Computed values

Crystal, Symmetry, Method, Isotropic Eliashberg Tc [K]
In11S16, R-3m, isotropic Eliashberg theory in r2SCAN, 0.0